When the (001) face of C54 titanium disilicide [Fddd] (4.3 Å film) is calculated with DFT-PBEsol, the surface energy per unit area is 2.05 J/m^2.
When NaLiI6O16 [P-4] is calculated with AM05, the CBM effective mass is 1.03 m0.
When a sheet of gray As [R-3m] (2 layers) is calculated with r2SCAN+D3(BJ), the cleavage energy is 0.43 J/m^2.
We ran DFT-PBE on the (110) face of orthorhombic tridymite (silicon dioxide) [C2221] (4.4 Å film) and found that its calculated bandgap is 5.89 eV. In the lab, bulk SiO2 (phase not stated) shows a band gap of 9.0 eV (300 K).
When the (010) face of Fe2Co [Fmmm] (9.9 Å film) is calculated with DFT-r2SCAN, the workfunction is 4.94 eV.
When SnMgO2 [Aem2] is calculated with HSE06@PBE, the calculated bandgap is 1.78 eV.
When a P atom occupying a Se lattice site (P_Se) in ScVSe2Te2 [P-6m2] (1 in 8) is calculated with PET-OMat-S (machine-learned potential) (remark: doubtful: it includes the strain energy of another functional's geometry), the energy of substitution is 0.68 eV.
When ScInN2 [R-3m] is calculated with DFT-PBEsol, the CBM effective mass is 0.69 m0.
We ran RPBE on Ba2TiSnO6 [Fm-3m] (remark: doubtful: it includes the strain energy of another functional's geometry) and found that its ΔHf is -2.48 eV atom⁻¹.
We ran DFT-PBEsol on Cs5RbCl6 [P-3m1] and found that its G_VRH is 6.86 GPa, its VRH-averaged elastic modulus E is 17.86 GPa, its C11 is 23.56 GPa, its C12 is 8.75 GPa and its C13 is 12.36 GPa.
When the (110) face of Cs2SiF6 (cesium fluorosilicate) [Fm-3m] (9.4 Å film) is calculated with HSE06@PBE, the ionization potential (IP) is 9.57 eV.
We ran revTPSS on MnVInB2 [C2/m] and found that its magnetization M is 0.16 μ_B/atom.
We ran DFT-PBE on the neutral Al vacancy (V_Al) (site 2 of 2) in Al4C3 (aluminium carbide) [C2/m] (under +1.2% of biaxial strain in the (11-20) plane, 28-atom cell, Al-rich) and found that its defect formation enthalpy ΔHf is 4.47 eV.
When a two-dimensional structure of O1-nickel dioxide [P-3m1] (1 layer) is calculated with PBE+D3(BJ), the mean nearest-neighbor separation is 1.881 Å, the thickness between the outermost atoms is 1.896 Å and the unit cell dimension a is 2.814 Å.
We ran DFT-PBEsol on the (11-20) face of AlGaAs2 [P3m1] (16.0 Å film) and found that its CBM depth below vacuum is 4.07 eV.
When Sc4AlInN6 [Cmmm] is calculated with DFT-PBE, the G_VRH is 136.6 GPa, the VRH-averaged elastic modulus E is 331.8 GPa and the maximum phonon frequency at Γ (simulation cell) is 602.0 cm-1.
When a Hg atom occupying a Ga lattice site (Hg_Ga) (next to 4 Ga and 8 Ta) in Ta2Ga3 [P4/m] (1 in 18) is calculated with WC, the density of states N(E) averaged over approximately EF ± 0.4 eV is 0.445 states/eV per atom.
We ran DFT-PBEsol on the (010) face of CoFe [Cmmm] (4.0 Å film) and found that its spin polarisation near the Fermi level is -63.30 % and its largest local magnetic moment (spin contribution) is 2.850 μ_B.
We ran PBE+D3(BJ) on the (11-20) face of Ca2SbBr [P-6m2] (5.3 Å film) and found that its ionization potential (IP) is 4.22 eV.
When the (110) surface of PtAgCuZn [Pmm2] (11.2 Å film) is calculated with optB88-vdW (remark: doubtful: the k-mesh, or the interpolation on it, may be too coarse), the workfunction is 5.15 eV.
When a two-dimensional structure of In3Se2S [Cm] (1 layer) is calculated with PBE+D3(BJ), the calculated bandgap is 1.72 eV.
When HfTaCN [P1] is calculated with optB88-vdW, the density of states N(E) averaged over approximately EF ± 0.4 eV is 0.257 states/eV per atom.
We ran DFT-PBE on the (101) face of epsilon-titanium dihydride (5.1 Å film) and found that its slab thickness between the outermost nuclei is 4.259 Å and its smallest interatomic separation is 1.916 Å.
We ran PBE+D3(BJ) on the neutral O vacancy (V_O) (site 3 of 6) in InGaAl2O6 [Cm] (30-atom cell) and found that its calculated maximum gap around the Fermi energy is 2.297 eV and its calculated energy gap between occupied and unoccupied states is 2.297 eV.
We ran AM05 on WTiO4 [P-421m] and found that its density of states N(E) averaged over approximately EF ± 0.4 eV is 0.500 states/eV per atom.
We ran DFT (LDA) on NbWMo2S8 [P-6m2] and found that its V/N is 17.2 A^3/atom.
When Sn substituting for Sb in Sc6FeSb2 [P-62m] (1 in 6) is calculated with DFT-r2SCAN, the density of states N(E) averaged over approximately EF ± 0.4 eV is 0.876 states/eV per atom.
We ran DFT-HSE06 on a two-dimensional structure of rhombohedral bismuth(III) selenide (3 layers) and found that its CBM depth below vacuum is 5.04 eV.
We ran PET-MAD-S 1.6+D3(BJ) (machine-learned potential) on neutral antisite Se on the Sb sublattice (Se_Sb) (site 3 of 3) in InSb3Se3Te3 [P1] (30-atom cell, from the pure elements) and found that its defect formation enthalpy ΔHf is 1.19 eV.
We ran r2SCAN+SOC on the neutral Hf vacancy (Vac_Hf) (13-fold site) in Hf2V2GeSi [P4mm] (24-atom cell) and found that its density of states N(E) averaged over approximately EF ± 0.4 eV is 0.577 states/eV per atom.
We ran DFT-PBE on the (001) surface of GdN [Fm-3m] (15.0 Å film) (remark: doubtful) and found that its workfunction is 2.82 eV.
We ran DFT-PBE on VCoNiSi3 [R3m] (remark: doubtful) and found that its hole eff. mass (directional harmonic avg.) is 1.512 m0.